DFT results

compound	symmetry	case	theory	remark	result
HfO2	Pca21	polar orthorhombic structure, axes b < c < a, in shear on (001) along [100], other stresses relaxed	DFT (r2SCAN)	-	lowest zone-center optical phonon frequency at 7% shear strain (negative if imaginary) 2.88 THz
platinum dialuminide (PtAl2)	Fm-3m	C1 (fluorite) structure, equal triaxial tension	DFT (r2SCAN)	past the first instability in r2SCAN	frequency of the softest non-translational phonon mode in a small supercell under 12% mean linear strain (negative values denote imaginary modes) -1.59 THz
phosphorus (P)	Cmce	black phosphorus structure, a < c < b, shear on (010) along [101], other stresses relaxed	r²SCAN+rVV10	-	min. phonon freq. (14% shear strain, small-supercell q-points, excl. Γ acoustic modes, imaginary if < 0) 2.56 THz
magnesium aluminate (MgAl2O4)	Fd-3m	spinel, (111)[11-2] shear, all other stress components relaxed	DFT (r2SCAN)	past the first instability in r2SCAN	min. phonon freq. (35% shear strain, small-supercell q-points, excl. Γ acoustic modes, imaginary if < 0) -3.04 THz; min. phonon freq. (38.5% shear strain, small-supercell q-points, excl. Γ acoustic modes, imaginary if < 0) -5.25 THz; min. phonon freq. (42% shear strain, small-supercell q-points, excl. Γ acoustic modes, imaginary if < 0) -6.75 THz; min. phonon freq. (49% shear strain, small-supercell q-points, excl. Γ acoustic modes, imaginary if < 0) -8.64 THz